First-principles data

gaseous IrCl, name: iridium monochloride by B2GP-PLYP-D3(BJ)//ωB97X-D3(BJ) (remark: not checked against measurements; includes a large, rough spin-orbit shift) => vertical electron affinity 1.66 eV
gaseous VI3, name: vanadium triiodide by PBE0-D3(BJ)//ωB97X-D3(BJ) (remark: not checked against measurements; probably a little low, as the bonds to iodine come out too short) => vertical electron affinity 2.92 eV, E(neutral) − E(anion) at the anion's equilibrium geometry 3.61 eV